{"formula": "half-Heusler ZrRuTe", "xc": "DFT (r2SCAN)", "ε_∞": 15.7, "ε_ionic": 10.2, "index of refraction (n)": 3.96, "refractive index anisotropy (Δn)": 0.000, "reflectivity below the band gap": 0.356, "electronic polarizability α_e [Å³ per formula unit]": 12.3}
{"formula": "ordered FeSe₁.₅S₀.₅", "sg": "Pm", "xc": "DFT (r2SCAN)", "remark": "signs depend on the cell's orientation", "ionic contribution to the Pockels coefficient r11 [pm/V]": 0.45, "ionic contribution to the Pockels coefficient r21 [pm/V]": 0.47, "ionic contribution to the Pockels coefficient r31 [pm/V]": 0.30, "ionic contribution to the Pockels coefficient r13 [pm/V]": -0.32, "ionic contribution to the Pockels coefficient r23 [pm/V]": -0.27, "ionic contribution to the Pockels coefficient r62 [pm/V]": 0.18}